{"formula": "amorphous SiO2 surface bearing 4.1 OH groups per nm²", "case": "reaction Ru(tmm)(CO)3 → Ru(tmm)(CO)2* + CO (Ru(tmm)(CO)3 = tricarbonyl(trimethylenemethane)ruthenium) at a full inhibitor layer of trimethoxy(phenyl)silane (bound by SiPh(OMe)3 + H* → SiC8H11O2* + CH4O; 2.1 per nm²), less one molecule per cell,, cell footprint 1.45 nm², gas pressure set to 10 Pa", "xc": "transition-state theory on optB88-vdW//r2SCAN+rVV10", "remark": "not checked against measurements; an unconfirmed saddle; one patch of a glass that a learned potential made; the reference layer relaxed to a lower form; the slab has a lower form; with estimated vibrations", "log10 of the rate constant of the reaction from the adsorbed state in s⁻¹ (250 °C)": -4.0}